MACE-MPA-0 (machine-learned potential) gives In3GaSc2N6 (space group Cm) a G_VRH of 48.48 GPa, an isotropic Young's modulus in the Voigt–Reuss–Hill (VRH) scheme of 128.0 GPa, a highest zone-center phonon frequency of the computed cell of 605.3 cm⁻¹, a VRH Poisson's ratio of 0.320, a polycrystalline longitudinal elastic wave velocity v_l of 5.776 km s⁻¹ and an aggregate shear-wave velocity V_S of 2.971 km s⁻¹.
SevenNet-l3i5 (machine-learned potential) predicts that chernovite (YAsO4) has a G_VRH of 52.24 GPa, an isotropic Young's modulus in the Voigt–Reuss–Hill (VRH) scheme of 137.4 GPa, a C11 of 213.0 GPa, a C12 of 39.97 GPa, a C13 of 86.26 GPa and a C33 of 296.2 GPa.
r2SCAN+D3(BJ)-ATM predicts that α-LiAlO2 (space group R-3m) has a G_VRH of 119.5 GPa, an isotropic Young's modulus in the Voigt–Reuss–Hill (VRH) scheme of 287.2 GPa, a C11 of 450.1 GPa, a C12 of 94.21 GPa, a C13 of 31.81 GPa and a C33 of 281.0 GPa.
PBEsol predicts that CsRbSnI6 (space group F-43m) (remark: doubtful) has a G_VRH of 3.02 GPa, an isotropic Young's modulus in the Voigt–Reuss–Hill (VRH) scheme of 8.34 GPa and a VRH Poisson's ratio of 0.382.